DFT results

According to rev-vdW-DF2, an ordered monolayer of the phosphonic acid C6H2F5O3P (R-PO(OH)2 → RPO3H* + H*, R = pentafluorophenyl, H* on a surface anion) on uncoated wurtzite-phase ZnO (10-10) (remark: not checked against measurements; a small difference, which magnifies errors; at one density or more, protons moved, so the layer isn't quite the equation's product) has an energy change per molecule added on taking the packing density from 2.39 to 2.98 per nm² (negative if energy is released) of -3.5 eV and an energy change per molecule added on taking the packing density from 2.98 to 3.98 per nm² (negative if energy is released) of -2.1 eV.
At the r2SCAN molecular dynamics level, the recoil ejection of Si from the surface of clean Si0.5Ge0.5(100)-p(2×2) surface with buckled dimers (kick along the outward normal to the Si atom, which has 3 Si-Ge and 1 Si-Si bonds to the surface and lies 1.55 Å below the highest atom, 1.22 nm² cell at 0 K, one trajectory after a recoil of 9.686 eV) shows a F_restoring on Si at t = 6.72 fs of 3.38 eV/Å, a F_restoring on Si at t = 14.07 fs of 3.37 eV/Å, a F_restoring on Si at t = 20.79 fs of 2.12 eV/Å, a F_restoring on Si at t = 29.3 fs of 1.06 eV/Å, a F_restoring on Si at t = 38.2 fs of 1.73 eV/Å and a F_restoring on Si at t = 49.73 fs of 1.97 eV/Å.
According to r2SCAN+rVV10//rev-vdW-DF2, oxygen-assisted abstraction Mo(CH2CHCH2)4* + O* → Mo(CH2CHCH2)3(CH2CHCH)* + OH* on Mo(110) precovered with 9.1 O per nm² (1.75 nm² cell) (remark: the same calculation in rev-vdW-DF2 missed its lab check on clean surfaces' barriers; it binds differently on the clean surface; the clean surface's cell may differ in width) has a ΔETS relative to the clean surface (gas-phase reference for both) of 1.80 eV.
At the HSE level, a Ga vacancy near the interface of SiO2 on the polar faces of GaN (0.6 Å into the GaN from interface 1, the Ga face, (0001), of GaN against SiO2, at a site bonded to 3 N + 1 O) (remark: one site in one model; includes a wider rearrangement of the stack; the carrier is trapped on other atoms nearby; this method missed its lab check) shows a defect effective U parameter centered on charge state +1 of 2.35 eV.